Simulation summary

Sc6O (space group P-31m) by DFT (r2SCAN) → atomic volume 20.9 Å^3/atom
AlGa10Zn2Hf3 (space group C2), NM calculation by r2SCAN+rVV10 → atomic volume 16.6 Å^3/atom